Simulation summary

- amorphous indium gallium zinc oxide with an atomic ratio of In:Ga:Zn = 4:1:1, O atom (bonded to 2 In and 1 Ga; 3.31 Å from the defect) at an O vacancy (charge +2; the missing O was bonded to 2 In and 1 Ga; nearest metals In at 2.0 Å, Ga at 2.1 Å, In at 2.7 Å, Zn at 3.1 Å and Ga at 3.1 Å): LAK on r²SCAN geometries (remark: such values missed their lab check; a learned potential made the glass) quadrupole coupling C_Q of ¹⁷O 5.60 MHz
- indium zinc oxide (amorphous, 5 In per 1 Zn), In atom (bonded to 6 O; 3.35 Å from the defect) at an O vacancy with one H 4.1 Å away (charge +1; as H on metal; the missing O was bonded to 4 In; the metals nearest to the vacant site are In at 2.2 Å, In at 2.3 Å, In at 2.5 Å, In at 2.7 Å and Zn at 2.9 Å): r2SCAN meta-GGA (remark: not checked against measurements; a learned potential made the glass; without the cell's charged background, about 0.2 eV higher per unit of positive charge; with the core hole its sign may differ) initial-state In 1s binding-energy shift (relative to its element's mean in the defect-free film) -0.07 eV, initial-state In 1s binding-energy shift (relative to the same atom without the defect) -0.07 eV
- O at the Σ = 9 (114)[1-10] symmetric tilt grain boundary in fcc Rh, interstitially segregated, 0.82 solute atoms per square nanometre: PBEsol + Landauer transport (remark: the same calculation in r2SCAN missed its lab check on pure metals' clean boundaries; may not be converged) specific resistance added to the clean boundary's 0.057 fΩ m², specific resistance 0.476 fΩ m², mean electron reflection probability 52.8 %, Landauer conductance per area 1.111 ×10¹⁵ S/m²
- Hf0.5Zr0.5O2 (polar orthorhombic Pca2₁) doped with Tm on 6.25% of the cation sublattice and charge-balanced by vacancies on 1.56% of O sites, fully relaxed, single Hf15Zr15Tm2O63 SQS: r2SCAN meta-GGA (remark: not checked against measurements) lattice constant a 5.274 Å, lattice constant b 5.064 Å, lattice constant c 5.103 Å
- bixbyite In2O3 [Ia-3], Mg on In's site next to Sn on In's site, charge +1, spin 1/2, on the In site with 6 O at a mean 2.18 Å and the In site with 6 O at a mean 2.19 Å, about C1 symmetry, nucleus: O with 1 Mg at 2.09 Å and 3 In at 2.20 to 2.25 Å, 2.55 Å from the atom with the most spin: HSE06 hybrid DFT principal ¹⁷O hyperfine value (smallest in size) -3.18 MHz, principal ¹⁷O hyperfine value (middle in size) -3.56 MHz, principal ¹⁷O hyperfine value (largest in size) -80.4 MHz, core-polarization part of the isotropic ¹⁷O hyperfine coupling 22.3 MHz
- amorphous InGaZnO4 with 6.9 OH groups/nm², N atom (in C6H19N3OTa; bonded to 2 C and Ta, and to Ga of the surface) of the adsorbed product of the step O-Ta(NMe2)4* + H2O → O-Ta(NMe2)3(OH)* + HNMe2 (earlier: Ta(NMe2)5 binds at O-H and loses NMe2 as HNMe2), coverage = 0.86/nm2: HSE06 ΔSCF on r²SCAN+rVV10 geometries (remark: not checked against measurements; one small patch, and a learned potential made the glass; the surface is metastable, as it has a lower form; the product may have lower forms) core-level N 1s binding-energy shift (relative to N bonded to 2 C and Ta in gaseous Ta(NMe2)5, a mean over 5 such atoms) 0.38 eV
- amorphous ZrF4, reaction Zr* + 4 F* + 4 Al(CH3)3(g) → Zr vacancy + Zr(CH3)4(g) + 4 AlF(CH3)2(g) at a top Zr atom (originally bonded to 6 F), simulation cell with a 1.39 nm² cross-section parallel to the surface: HSE06-D3(BJ)//r²SCAN+rVV10 (remark: r2SCAN+rVV10 missed its lab check on which materials etch; one site of one small amorphous model) overall reaction energy per atom removed 4.10 eV
- amorphous In-Ga-Zn oxide (In:Ga:Zn = 3:2:1), In atom (bonded to 5 O and 1 H; to 6 O without the defect; 2.24 Å from the defect) at an O vacancy holding one H (charge +1; as H on metal; the missing O was bonded to 4 In; nearest metals In at 2.0 Å, In at 2.2 Å, In at 2.2 Å, In at 2.3 Å and Ga at 3.3 Å): LAK on r²SCAN geometries (remark: such values missed their lab check, which had only other elements; a learned potential made the glass) quadrupole coupling C_Q of ¹¹⁵In 331 MHz
- rutile germanium dioxide, substitutional Rh on the Ge site, M_tot = 1 μ_B at q = 0, M_tot = 0 μ_B at q = -1: HSE06 + one-dimensional multiphonon theory (remark: other routes probably dominate; such values missed their lab check badly, and real capture can be far faster) direct multiphonon capture cross-section at 300 K (hole capture at charge -1) 2.9e-17 cm², direct multiphonon capture cross-section at 150 K (hole capture at charge -1) 4e-17 cm², direct multiphonon capture cross-section at 450 K (hole capture at charge -1) 3.9e-17 cm², direct multiphonon capture coefficient at 300 K (hole capture at charge -1) 3e-10 cm³/s, activation energy of the capture cross-section near 300 K (hole capture at charge -1) 0.01 eV
- baddeleyite-type hafnium oxide, H interstitial defect adjacent to substitutional Sn on the Hf site, M_tot = 0 μ_B at q = +1, M_tot = 1 μ_B at q = 0: HSE06 hybrid DFT (remark: one charge is never the lowest (negative U); the host also self-traps holes; such barriers missed their lab check, and real ones can be far lower) classical capture barrier from the configuration-coordinate curves (hole capture at charge 0) 2.10 eV, Marcus capture barrier (hole capture at charge 0) 2.07 eV
- breakdown of COOH already adsorbed on Hf/N-terminated HfN(100) into CO* and OH*: RPBE//rev-vdW-DF2 (remark: not checked against measurements) reaction energy (each species adsorbed separately) -0.80 eV
- ZnTe [F-43m], Sb on Zn's site, net spin 1 μB at charge 0 and 0 μB at charge -1: DD-r²SCAN mass-weighted displacement ΔQ between the charge states (0/-1) 12.47 amu^½ Å, largest displacement of an atom between the charge states (0/-1) 1.30 Å
- α-cristobalite SiO2(101) slab terminated with F at an areal density of 4.9 nm⁻², etch step (*O)SiF3 + ClF3(g) → *OClF2 + SiF4(g) (ClF3 breaking the last Si-O back bond; once the site has reacted with 2 HF), computational cell spanning 1.63 nm² in the surface plane: r²SCAN+rVV10 (remark: other bonds change too) length of the new O-Cl bond in the product 1.87 Å
- wurtzite GaN [P63mc], B on Ga's site next to Fe on Ga's site, charge 0, spin 5/2, about C1 symmetry, nucleus: Ga with 4 N at 1.94 to 1.95 Å, 3.17 Å from the atom with the most spin: HSE06 hybrid DFT (remark: the isotropic part lacks core polarization) isotropic ⁶⁹Ga hyperfine coupling a 6.24 MHz, axial ⁶⁹Ga hyperfine coupling b (A∥ = a + 2b) 1.04 MHz
- gallium zinc oxide (amorphous, 2 Ga per 1 Zn), O atom (bonded to 2 Ga and 1 Zn; to 2 Ga and 2 Zn without the defect; 2.47 Å from the defect) at interstitial H (charge -1; as a hydroxyl; nearest metals Ga at 2.4 Å, Zn at 2.5 Å, Zn at 2.6 Å, Zn at 2.6 Å and Ga at 2.7 Å): r2SCAN meta-GGA (remark: such values missed their lab check; a learned potential made the glass; metals trap two of the electrons; includes a lasting rearrangement of the glass) quadrupole coupling C_Q of ¹⁷O 4.20 MHz, field-gradient asymmetry η 0.21
- tetragonal Ta4N5 [I4/m], K hopping between interstitial positions: RPBE on r²SCAN geometries (remark: not checked against measurements) migration barrier (in all three dimensions) 5.01 eV, solution energy at the highest saddle (against bulk K) 9.66 eV